Compound & Space group & System & Method & Remark & E$_{seg}$ per Sc atom (bulk → relaxed cleavage surface, negative values weaken cohesion) [eV] & Relative change in relaxed cleavage energy compared with the pristine crystal [%] & Relaxed cleavage energy (sum over both faces) [J/m2] \\
\hline
CoSi2 & Fm-3m & cleavage through a sheet of Sc on Co sites in the (111) plane, fluorite-type structure, 2.05 Sc per nm² or 1 per 4 primitive cells of the plane, neutral cell, cut between atomic planes 1.53 Å apart, with Si outermost on both sides & RPBE on rescaled r2SCAN geometries & not checked against measurements & -1.74 & -21.2 & 2.07 \\